Computed values

compound & space group & system & functional & remark & result \\
\hline
wurtzite ZnO & - & substitutional rhenium impurity at the zinc site (ReZn) & DD-RSH-CAM & - & emission width at 300 K (hole capture at charge +2) 0.63 eV \\
vitreous CaMgSi$_{2}$O$_{6}$ & - & reaction Ca-O + H2O → Ca-OH + H-O of one molecule with one Ca-O bond, at one 2.45 Å bond picked for a low transition state and for a low product, with the attacked Ca bonded to 5 O, and the leaving O to 1 Si, 1 Mg and 1 Ca at angles of 98° and 137° to the bond, at the transition state & r2SCAN+rVV10 & a learned potential made the glass; other bonds change too & Bader charge of the attacked Ca 1.62 e; Bader charge of the leaving O -1.53 e; Bader charge of the molecule's O -1.42 e; Bader charge of the transferred H 0.64 e \\
monoclinic ZrO$_{2}$ & - & substitutional tellurium impurity at the oxygen site (TeO), O site with 3 Zr ligands, mean bond length 2.09 Å, net spin moment 0 μB when the charge is +2 and 1 μB when it is +1, metastable geometry at charge +1 & hybrid DFT (HSE06) & it has rearranged away from the named sites; one charge is never the lowest (negative U); the host also self-traps holes; such barriers missed their lab check, and real ones can be far lower & classical capture barrier from the configuration-coordinate curves (hole capture at charge +1) 0.87 eV; Marcus capture barrier (hole capture at charge +1) 0.56 eV \\
individual Pd adatom on the (111) face of palladium & - & - & RPBE & the same calculation in r2SCAN+rVV10 missed its lab check on barriers; the slab's magnetism may be an artefact & hopping diffusion barrier in the easiest direction 0.105 eV \\
reaction AlH2(Cp)* → AlH2* + (Cp)* on Al/Co-terminated CoAl(110) & - & - & rev-vdW-DF2 & the program warned about an electronic state & Al-C distance in the transition state (breaking bond) 3.08 Å; magnitude of the transition state's imaginary frequency (rigid slab) 104 cm-1; net Bader charge on the adsorbate in the transition state -0.33 e; zero-point correction to the forward barrier -0.03 eV \\
gas-phase dissociative electron attachment e⁻ + Zr(iPr)Cl3 → ZrCl3⁻ + iPr & - & - & r2SCAN-D4//ωB97X-D3(BJ) & not checked against measurements; a ground state's spin is unsure & thermochemical threshold energy at 0 K 1.21 eV \\
coherent epitaxial Co film on Ir(111) & - & - & r2SCAN+rVV10 & - & biaxial misfit strain (positive if stretched) (against its own hcp (0001)) 10.0 % \\
gaseous Te(tBu) & - & name: (tert-butyl)tellurium & ωB97X-D3(BJ) & - & Hirshfeld charge on the Te atom 0.01 e; Hirshfeld charge on the tert-butyl ligand -0.01 e; Hirshfeld spin population on the Te atom 0.94; Hirshfeld spin population on the tert-butyl ligand 0.06 \\
amorphous Si$_{3}$N$_{4}$ with F and NH surface densities of 4.3 and 4.3 nm⁻², respectively & - & reaction N-H* + MoCl5 → N-MoCl4* + HCl, 1.16 nm² surface unit cell, gas-phase pressure of 10 Pa & transition-state theory on optB88-vdW//r2SCAN+rVV10 & not checked against measurements; its edge-sharing tetrahedra may be unusually reactive; one patch of a glass that a learned potential made; the slab has a lower form & Arrhenius activation energy of desorption of the gaseous product (250 °C) 0.38 eV; log10 of the rate constant of desorption of the gaseous product in s⁻¹ (250 °C) 11.2 \\
bare (001)-oriented monoclinic HfO$_{2}$ surface & - & ordered monolayer of the alcohol C12H26O (R-OH → RO* + H*, R = dodecyl, H* on a surface anion), surface density 2.53 molecules per nm², 2 in each cell & rev-vdW-DF2 & includes a rearrangement of the surface & number of gauche bonds in the tails 0 per cell; mean number of bonds to the surface 1.5 per molecule; mean bond length from the molecule's O to the surface's Hf 2.09 Å \\
NH3 adsorbed on α-quartz SiO2(10-10) with 7.6 vicinal silanols per nm² & - & coverage 0.76 × 10¹⁴ cm⁻², molecular state & RPA@PBEsol//r2SCAN+rVV10 & the same calculation in CCSD(T)-corrected RPA+rSE missed its lab check & adsorption energy (negative if bound) -0.58 eV \\
gas-phase dissociative electron attachment e⁻ + GeHMeCl2 → GeMeCl2 + H⁻ & - & - & r2SCAN-D4//ωB97X-D3(BJ) & not checked against measurements & thermochemical threshold energy at 0 K 2.58 eV \\
RhSi & Pnma & O trapped at a vacancy of Rh & PBEsol on rescaled r2SCAN geometries & not checked against measurements & log10 of the vacancies per host atom needed to trap half of the O (100 °C) -40.2; log10 of the vacancies per host atom needed to trap half of the O (400 °C) -22.4; log10 of the vacancies per host atom needed to trap half of the O (800 °C) -14.1 \\
Si(001)–Si$_{3}$N$_{4}$ interface & - & N atom (bonded to 1 H at 1.02 Å and 2 Si at 1.75 to 1.76 Å; 0.5 Å into the Si from the interface) in a stack & r2SCAN ΔSCF on HSE06 geometries & atoms' shifts narrowly missed their lab check; one small model of the interface; includes this model's interface dipole & core-level N 1s binding-energy shift (relative to the mean line inside the amorphous Si3N4) 0.06 eV \\
wurtzite BeO with Zn on 41.7% of the cation sites & - & stress-free, one quasi-random Be28Zn20O48 cell & DFT-PBEsol & not checked against measurements & static permittivity perpendicular to c (at fixed strain) 8.90; static permittivity along c (at fixed strain) 9.39; optical permittivity perpendicular to c 3.71; optical permittivity along c 3.81 \\
perovskite-type SrTiO$_{3}$ & - & (111) epi layer, fully strained to SrMoO$_{3}$, sp. gr. C1c1 & r2SCAN+rVV10 & not checked against measurements; functionals give different space groups & effective coordination number of Ti 5.7; largest displacement of Ti from its ideal site 0.13 Å; largest displacement of O from its ideal site 0.13 Å \\